First-principles data

With transition-state theory on HSE06-D3(BJ)//r2SCAN+rVV10, we obtain for the reaction Si2H6(g) → Si2H5* + H* (dissociative adsorption) at the two atoms of one dimer (bare Ge and bare Ge) on 2×1-reconstructed clean Ge(001) (2.56 nm² cell) (remark: r2SCAN+rVV10 missed its lab check on barriers) a log10 of the rate in s⁻¹ per unoccupied site for gas-phase reactant at 1 Torr crossing the barrier at 300 °C of 2.4, a log10 of the rate in s⁻¹ per unoccupied site for gas-phase reactant at 1 Torr crossing the barrier at 400 °C of 2.3, a log10 of the rate in s⁻¹ per unoccupied site for gas-phase reactant at 1 Torr crossing the barrier at 500 °C of 2.2, a log10 of the rate constant in s⁻¹ from the adsorbed state at 300 °C of 7.1, a log10 of the rate constant in s⁻¹ from the adsorbed state at 400 °C of 7.9 and a log10 of the rate constant in s⁻¹ from the adsorbed state at 500 °C of 8.4. With r2SCAN on r2SCAN+rVV10 geometries, we obtain for an F atom (in F3S; bonded to S; F-S 1.63 Å) of reacted SF6 (split into F3S (on O) and 3 × F (on Mo)) on Mo(110), with half a layer of O in threefold hollows (2×1) (coverage 0.89 per nm²) (remark: other products may be lower) a F Bader charge (ground state) of -0.65 e, a Bader charge on core-ionised F, counting the hole's positive charge of 0.02 e and a screening electrons gained by the adsorbate with the core hole (Bader count, which overstates charge transfer) of 0.75. With CCSD(T)//ωB97X-D3(BJ), we obtain for the gas-phase dissociative electron attachment e⁻ + SnMeBr3 → SnBr3 + CH3⁻ (remark: not checked against measurements) a thermochemical reaction threshold ΔE(0 K) of 2.77 eV. With r2SCAN+rVV10, we obtain for Si(111)-H surface (one H on each top Si atom) at an adsorbed HCl coverage of 2.6 per nm² (1.15 nm² cell) (remark: a rebuilt layer, which a real surface needn't reach) a number of cleaved back bonds in the supercell of 4. Calculations on the reaction Ru(CH2CHCH2)2(cod)* + O* → Ru(CH2CHCH2)(CH2CCH2)(cod)* + OH* on Ru(0001) (cod: 1,5-cyclooctadiene) with harmonic transition-state theory on RPBE//rev-vdW-DF2 (remark: a bond is so stretched that an adsorbate may be little more than its pieces) yield a log10 of the reverse rate constant in s⁻¹ at 300 °C, per site at unit coverages of -0.6. With RPBE//rev-vdW-DF2, we obtain for the reaction CF2O* → CF2* + O* on Rh(111) (remark: not checked against measurements) a ΔE_rxn (species adsorbed separately) of -0.06 eV. With rev-vdW-DF2 on r2SCAN+rVV10 geometries, we obtain for one CO2 molecule in SiO2 in non-crystalline form (at one cell's lowest site, centred 2.98 Å from the nearest atom of the undisturbed glass, closest contact O to O 2.85 Å) (remark: not checked against measurements; a learned potential made the glass) a solution energy E_sol (gas-phase reference, negative = bound) of -0.30 eV. Calculations on self-trapped holes (a peroxide at charge +2) in amorphous InGaZnO4 of low density (5.24 g/cm³) (on atoms within a few Å of an O site at the top of the valence band, originally bonded to Zn at 1.83 Å, Zn at 1.90 Å, In at 2.11 Å) with DD-PBE0 (remark: a learned potential made the glass; not checked against measurements, and a related check on crystals missed; one site in one model) yield a (+2/0) thermodynamic transition level below the conduction band edge of 2.68 eV and a (+2/0) thermodynamic transition level above the valence band edge of 1.13 eV. Calculations on MoO2Cl2 adsorbed on a full inhibitor layer of acetic acid (bound by AcOH + OH* → C2H3O2* + H2O; 3.9 per nm²), less one molecule per cell, on amorphous Ta2O5 surface with an OH density of 4.7 nm⁻² (1.27 nm² cell) with r2SCAN+rVV10 (remark: not checked against measurements; one patch of a glass that a learned potential made; the slab has a lower form) yield a non-dissociative adsorption energy (negative if bound) of -1.82 eV. Calculations on pseudomorphic Pb/Mo(100) with RPBE (remark: the same calculation in r2SCAN+rVV10 missed its lab check on wetting; a layer relaxed to another structure in this method) yield an energy cost per atom of growing monolayer 3 from strain-free bulk metal of 0.23 eV. Calculations on a Zn atom (bonded to 4 O; to 5 O without the defect; 3.47 Å from the defect) at an O vacancy holding two H (charge 0; as two H on metals; the missing O was bonded to 4 In; nearest metals In at 2.1 Å, In at 2.2 Å, In at 2.6 Å, In at 2.6 Å and In at 3.3 Å) in amorphous multicomponent oxide with In, Ga and Zn cations in a mole ratio of 4:2:3 with DFT-r2SCAN (remark: such values missed their lab check; a learned potential made the glass; the sign means little, as η is near 1) yield a ⁶⁷Zn C_Q of 16.4 MHz and an EFG tensor asymmetry of 0.94. Calculations on the hydroxylated β-Ga2O3(010) surface (5.8 terminal OH nm⁻², 5.8 bridging OH nm⁻²) after substitution of F for 0.7 OH nm⁻² (1.37 nm² cell) with r2SCAN+rVV10 yield an average Bader charge on added F atoms coordinated to 1 Ga of -0.77 e and a d_F-Ga (avg.), added F bound to 1 Ga of 1.821 Å. Calculations on gaseous HiPr-fmd (name: N,N'-diisopropylformamidine) with ωB97M-V//ωB97X-D3(BJ) yield a ΔE_relax (cation, neutral geometry → cation geometry) of -0.30 eV. Calculations on terbium-doped HfO2, monoclinic P21/c polymorph, 12.5% cation-site substitution, 3.12% of O sites vacant as compensation (stress-free, one quasi-random Hf28Tb4O62 cell) with DFT-r2SCAN yield an orientationally averaged static dielectric constant, clamped cell of 17.7, a lowest principal low-frequency permittivity at constant strain, electronic plus ionic of 15.3, a middle principal static relative permittivity at fixed strain of 18.1 and a largest principal static relative permittivity ε^S of 19.7. With scalar-relativistic LDA, we obtain for a free pair of neutral technetium and lutetium atoms (lowest electronic state found, head-on collision, by centre-of-mass energy) (remark: not checked against measurements) an internuclear separation at closest approach for E = 1 eV of 1.677 Å, an internuclear separation at closest approach for E = 3 eV of 1.623 Å, an internuclear separation at closest approach for E = 10 eV of 1.507 Å, an internuclear separation at closest approach for E = 30 eV of 1.348 Å, an internuclear separation at closest approach for E = 100 eV of 1.131 Å and an internuclear separation at closest approach for E = 300 eV of 0.923 Å. Calculations on the gas-phase addition of BCl3 to MoOCl4 to form Mo(BCl2O)Cl5 with ωB97M-V//ωB97X-D3(BJ) (remark: not checked against measurements) yield a H(TS) − ΣH(isolated starting reactants) at 298 K for step 1 of 2 on the singlet path of 56.9 kJ/mol. With TASK, we obtain for W_In near the a-Al2O3/a-In3GaZn2O8 interface (0.3 Å into the amorphous In3GaZn2O8 from interface 1) (remark: one site in one model; a metastable level in HSE06; the glass itself may hold the carrier; the same calculation in HSE06 missed its lab check) a (+2/+1) charge transition level above the VBM of amorphous In3GaZn2O8 of 1.75 eV. With HISS, we obtain for a regular O atom near the interface of amorphous SiO2 on β-Ga2O3(-201) (1.3 Å into the amorphous SiO2 from interface 2, total charge +1, reaction: among the atoms of O-H, a step that breaks Ga-O, Ga-O and O-H and forms O-H) (remark: one path at one site in one model; a more direct path may be much lower; the products have a lower arrangement; not checked against measurements) a reverse barrier of 0.20 eV. Calculations on CH3CH(a) → CH3(a) + CH(a), CoSi(100), Co/Si termination with harmonic transition-state theory on optB88-vdW//rev-vdW-DF2 (remark: the same calculation in rev-vdW-DF2 missed its lab check on barriers) yield a log10 of the rate constant of the forward reaction in s⁻¹ at 200 °C of 1.6, a log10 of the rate constant of the forward reaction in s⁻¹ at 300 °C of 3.7, a log10 of the rate constant of the forward reaction in s⁻¹ at 400 °C of 5.2 and a log10 of the reverse rate constant in s⁻¹ at 300 °C, per site at unit coverages of 4.1. With transition-state theory on ωB97M-V//r2SCAN+rVV10, we obtain for the reaction O-H* + Hf(NMe2)4 → O-Hf(NMe2)3* + HNMe2 (Hf(NMe2)4 = tetrakis(dimethylamido)hafnium) at a full inhibitor layer of acetylacetone (enol) (bound by Hacac + OH* → C5H7O2* + H2O; 3.6 per nm²) on amorphous Al2O3 surface with an OH density of 7.2 nm⁻² (1.11 nm² cell, gas at 10 Pa) (remark: not checked against measurements; from a constrained structure, not a true saddle; one patch of a glass that a learned potential made; the slab has a lower form; with estimated vibrations) an Arrhenius activation energy of the surface reaction starting from the adsorbed state at 250 °C of 1.44 eV, a log10 of the rate constant from the adsorbed state in s⁻¹ at 250 °C of -0.7 and a log10 of the reaction probability per surface collision at 250 °C of -15.9. Calculations on a Co_Be center in bromellite (BeO) with DD-RSH-CAM (remark: less sure for a partly filled d or f shell; the carriers may be the host's own; a charge may not be stable; the host's gap may be too wide; this method missed its lab check) yield a (+2/+1) thermodynamic transition level above the valence band edge of 0.76 eV and a (+2/+1) thermodynamic transition level below the conduction band edge of 10.92 eV. Calculations on single Cu atom on unsupported 1H-phase WSe2 monolayer with a W vacancy and three of the Se atoms bonded to it also missing, cut from the upper face (where it lands from above, in a periodic sheet of 77 atoms) with HSE06+rVV10 on r2SCAN+rVV10 geometries yield an E_HOMO vs. vacuum level on the side with the atom of -5.38 eV and an absolute LUMO level on the vacuum scale, atom side of -4.76 eV. With LC-ωPBE-D3(BJ)/SMD//B3LYP-D4, we obtain for aqueous Ge–Ge hydrolysis of the germanium model cluster Ge(GeH3)(OH)2–GeH3 (3 further explicit waters, in pure water, an alternative to the lowest path found, direct path with no adduct) (remark: this method missed its lab check; ωB97M-V's barriers for Ge and SiGe are far above those from measured etch rates) an effective activation Gibbs energy at 25 °C (maximum rise above the lowest preceding minimum, reactants included) of 152.4 kJ/mol. Calculations on the uncharged aqueous species [Pb(NO3)2(H2O)2] (roughly pentagonal pyramidal, singlet, ligand bound by 4 O; ligand, in any protonation state: nitrate) with B3LYP-D4/C-PCM with no outer waters (remark: a structure keeps a stray imaginary mode) yield an O–H bond length for the most positively charged H of 0.972 Å, a vibrational ZPE of 203.3 kJ/mol and a CN of Pb of 6.